First-principles data

r2SCAN+SOC run on SrAgIn2 (Cmcm), In_Sr^{0}, supercell of 32 atoms finished: average DOS within approximately ±0.4 eV of the Fermi level = 0.370 states/eV per atom
rMS-RPBEl run on Pt5ZnAs (P4/mmm), B_i^{0}, supercell of 28 atoms finished: average DOS within approximately ±0.4 eV of the Fermi level = 0.277 states/eV per atom
hybrid DFT (HSE06) run on MgCuO2 (Cmme), Li_Cu, 1 in every 8 substituted (remark: doubtful: the cells may differ in a second way, such as a distortion that only some of them made, so their differences needn't come from the stated change) finished: average DOS within approximately ±0.4 eV of the Fermi level = 0.078 states/eV per atom
TM run on La2PtAu3Al4 (P-4m2), Au_La^{0}, supercell of 30 atoms finished: average DOS within approximately ±0.4 eV of the Fermi level = 0.517 states/eV per atom